DFT results

HISS gives In3AlAs2P2 (space group Pmm2) a calculated energy gap of 1.8 eV. HSE06+D3 gives CSe2 (space group Cmce) (at 6 GPa) a calculated energy gap of 1.6 eV. hybrid DFT (HSE06) gives Na2PH (space group I4mm) (on the lattice of Na2AsH) a calculated energy gap of 2.0 eV. HISS predicts that TaWMo2S8 (space group P3m1) (+1.5% biaxial strain in the (0001) plane) has a calculated energy gap of 0.0 eV. hybrid DFT (HSE06) gives CdLa3O (space group Pm-3m) (+1% uniaxial strain along [110]) a calculated energy gap of 0.0 eV. DSH gives MgCd2Zn3O6 (space group P3m1) a calculated energy gap of 2.3 eV. vdW-DF-cx predicts that Li2YLuSeS3 (space group Pm) has a calculated energy gap of 1.7 eV. In experiments on unstrained ZnP2 (black modification (type 2)), the band gap is 1.6 eV (single crystal, 2 K, from C exciton series, E parallel to c). hybrid DFT (HSE06) predicts that ZnP2 (space group P-3m1) (on the lattice of HgP2) has a calculated energy gap of 0.0 eV. DFT (r2SCAN) gives NbAuAl2 (space group P4/mmm) (on the lattice of NbRhAl2) a calculated energy gap of 0.0 eV. vdW-DF3-opt1 gives ordered Si0.5Ge0.125Sn0.375 (space group Pmm2) (+0.8% biaxial strain in the (010) plane) a calculated energy gap of 0.0 eV. DFT (r2SCAN) gives CaSnPb3S5 (space group Imm2) a calculated energy gap of 0.8 eV. DFT (r2SCAN) predicts that GeSi4C4Sn (space group I-4) (+1.5% uniaxial strain along [001]) has a calculated energy gap of 1.3 eV.